{"compound": "InGaZnO4 (amorphous)", "system": "O atom (bonded to 3 In and 1 Zn; 4.00 Å from the defect) at an O vacancy with one H 4.0 Å away (charge -1; as H on metal; the missing O was bonded to 1 In, 1 Ga and 1 Zn; the metals nearest to the vacant site are Ga at 1.4 Å, In at 1.7 Å, Zn at 2.2 Å, Zn at 3.3 Å and In at 3.5 Å)", "method": "r2SCAN", "remark": "not checked against measurements; a learned potential made the glass; metals trap two of the electrons, and in HSE06 such forms are almost never as stable as charge +1; without the cell's charged background, about 0.2 eV higher per unit of positive charge; with the core hole its sign may differ", "O 1s BE shift (initial state only) vs. mean O BE of the defect-free film [eV]": 0.15, "initial-state ΔBE(O 1s) vs. the same atom without the defect [eV]": 0.07}
{"compound": "adsorbate-free Ni(111) surface", "system": "ordered monolayer of the carboxylic acid C9H18O2 (R-COOH → RCOO* + ½ H2, R = octyl), Γ = 5.5 molecules nm⁻², 2/cell", "method": "BEEF-vdW on rev-vdW-DF2 geometries", "remark": "not checked against measurements; uncertain by about 0.2 μB", "adsorption-induced change in the spin magnetic moment of the ferromagnetic slab [μB per molecule]": 0.2}
{"compound": "wurtzite AlN", "system": "Pd dopant on an Al site, charge 0, spin 3/2, about C3v symmetry, nucleus: Al with 4 N at 1.86 to 1.90 Å, 3.14 Å from the atom with the most spin, mean of 6 alike", "method": "HSE06", "remark": "the isotropic part lacks core polarization", "a_iso(²⁷Al) [MHz]": -1.19, "²⁷Al anisotropic hyperfine constant b (A∥ = a + 2b) [MHz]": 0.42}
{"compound": "V_O+N near the SiO2-on-Si(001) interface (model 3)", "system": "within non-crystalline SiO2, 0.4 Å from interface no. 1", "method": "HISS", "remark": "one site in one model; shallow levels aren't counted; the defect moves or rebonds away from this site; its rebonding leaves an atom further out short of a bond", "charge state of lowest formation energy with EF at the silicon valence band edge [e]": 1, "thermodynamically stable charge state for EF at the Si CBM [e]": 0.00}